| crystal | space group | case | functional | remark | total spin moment per cell [Bohr magnetons] | largest local spin magnetic moment μ_spin [Bohr magnetons] |
|---|---|---|---|---|---|---|
| Na5CuO2Te | P4/mmm | Sb substituting for Te, 1 in 4 | PBEsol | doubtful | 0.333 | 0.162 |
| rocksalt SnSe | No. 225 | substitutional Nb impurity at the Sn site, 12.5% Nb | LDA | doubtful: the moment doesn't fit the electron count, so bands are partly filled on this k-mesh | 2.641 | 2.011 |
| Ag2CuAsO4 | No. 1 | substitutional H impurity at the O site (site 3 of 4), 1 in 16 | AM05 | - | 1 | 0.430 |
| Cd3HgS4 | Pm | Mn substituting for Cd (site 2 of 3), 1 in 12 | r2SCAN | - | 5 | 4.373 |
| wurtzite CdSe | - | substitutional Sn impurity at the Se site, 1 in 18 | TASK | - | 2 | 0.393 |
| HfZrSn2S8 | No. 10 | neutral Cu at an interstitial site, 24-atom cell | LDA | doubtful | 0.006 | 0.001 |
| BeZnSe2 | No. 115 | neutral Zn monovacancy, 32-atom cell | BLYP | doubtful: the moment doesn't fit the electron count, so bands are partly filled on this k-mesh | 0.960 | 0.113 |
| wurtz-kesterite Li2ZnGeSe4 | - | substitutional Sb impurity at the Se site (site 3 of 4), 1 in 16 | r2SCAN+rVV10 | - | 1 | 0.332 |